DFT results

We ran hybrid DFT (HSE06) on thallium(I) nitrite (TlNO2) (#152) and found that its volume is 17.5 Å³/atom.
When V2Nb2S5Se3 (#156) (3 GPa) is calculated with r²SCAN+D3(BJ), the volume is 18.2 Å³/atom.